Sr4La5In5Ta2O24 in P1; r2SCAN meta-GGA; magnetization M 0.00 Bohr magnetons per atom
Lu3Ag2Zn2 in I4/mmm; r2SCAN meta-GGA; ρ_calc 10.12 g/cm3; E_compound − E_competing phases 12 meV atom⁻¹; cohesive energy 3.44 eV atom⁻¹; total DOS at the Fermi energy 0.59 per eV per atom
ordered MgSe0.5S1.5 in P2_1, (1 0 0)-oriented surface; r2SCAN+rVV10; E_surf 0.59 J m-2
Li2Ca5(CO3)6·2H2O in Pc; HSE06+D3; V/N 11.0 Å^3/atom
Lu2MoO6 in C2/c, (4 2 -1)-oriented surface; r2SCAN meta-GGA; E_surf 0.88 J m-2
Pd3CdB in Pm-3m; r2SCAN meta-GGA; ΔE_f -0.32 eV atom⁻¹
Ba5BiMo4O8F21 in P1; derived from HSE06, and from the study of self-trapping (r2SCAN, with the carrier's self-interaction removed), with any spin-orbit correction; computed E_g (incl. any SOC shift) − STH level depth 2.04 eV
CuHgBe2AlTe5 in C222; r2SCAN meta-GGA; V/N 26.8 Å^3/atom
Mo3N4 in P63/m; r2SCAN meta-GGA; K_0 220 GPa
MgTaN2 in I4_1/amd, (0 0 1)-oriented surface; r2SCAN+rVV10; vacuum work function 2.69 eV
Ni5Zn3Ga2 in C2/m; r2SCAN meta-GGA; ΔE_f -0.32 eV atom⁻¹
MgSc2Si2O8 in P2_1/c; r2SCAN meta-GGA; shear modulus G 65 GPa; modulus of elasticity in tension 165 GPa
ScAl7O12 in R3c; r2SCAN meta-GGA; magnetization M 0.00 Bohr magnetons per atom
Cs2AgNdCl6 in Fm-3m, (2 1 0)-oriented surface; r2SCAN+rVV10; E_surf 0.32 J m-2
Cd2RuCl6 in R-3, (0001) surface; r2SCAN+rVV10; valence band maximum below the vacuum level 5.75 eV
β-NaFeO2-type lithium selenoindate; r2SCAN+rVV10; ρ_calc 4.48 g/cm3; E_compound − E_competing phases -54 meV atom⁻¹; cohesive energy 3.44 eV atom⁻¹ [experimental value: density 4.47 g/cm³ (orthorhombic)]
tungsten(IV) sulfide in P-62c; vdW-DF3-opt2; exfoliation energy normalised by in-plane area 18.9 meV/Å^2
SrGe3 in R-3m; r2SCAN+rVV10; ρ_calc 5.16 g/cm3; E_compound − E_competing phases 36 meV atom⁻¹; cohesive energy 3.94 eV atom⁻¹; total DOS at the Fermi energy 0.08 per eV per atom
Tc3Co in P63/mmc; r2SCAN meta-GGA; V/N 13.2 Å^3/atom
Fe4BSb2 in I4/mcm; r2SCAN meta-GGA (remark: the magnetic order is undecided); magnetization M 1.39 Bohr magnetons per atom
Y4GaTe3 in P2/c, (1 2 1)-oriented surface; r2SCAN meta-GGA (remark: on (121), N next to Y, H to Ga and Y); kinetic barrier to dissociation of surface-bound NH3 with the r2SCAN meta-GGA 0.94 eV; E_TS(NH3 dissociation, r²SCAN) -0.15 eV; final-state energy for NH3 dissociation onto adjacent sites (r2SCAN) -1.15 eV
Co2Pt3 in I4/mmm; r2SCAN meta-GGA; magnetization M 1.06 Bohr magnetons per atom
Cs8PbSn3Te12 in C2; HSE06+D3; ΔE_f -0.81 eV atom⁻¹
monoclinic CuO in C2/c; r2SCAN+U; ρ_calc 6.22 g/cm3; E_compound − E_competing phases 9 meV atom⁻¹ [experimental value: density 6450 kg/m³ (tenorite)]